At the HSE level, a (11-20) slab of WAlN2 (tungsten aluminum nitride) [P3m1, #156] (7.5 Å film) (remark: doubtful: it includes the strain energy of another functional's geometry) shows a surface energy of 1.64 J/m².